Computed values

amorphous SiO₂ surface with an OH density of 4.1 nm⁻², reaction O-H* + O-Sb(NMe2)2* → (O)2Sb(NMe2)* + HNMe2 (later ligand exchange; following O-H* + Sb(NMe2)3 → O-Sb(NMe2)2* + HNMe2; the grafted Sb is bonded to one O of the surface), 1.45 nm² simulation cell | transition-state theory on HSE06-D3(BJ)//r²SCAN+rVV10 (remark: r2SCAN+rVV10 missed its lab check on barriers; may be largely strain; one patch of a glass that a learned potential made; the products lie above the transition state) | log10 k (k in s⁻¹) at 100 °C: 10.1 | log10 k (k in s⁻¹) at 200 °C: 10.6 | log10 k (k in s⁻¹) at 300 °C: 10.9 | log10 k (k in s⁻¹) at 400 °C: 11.1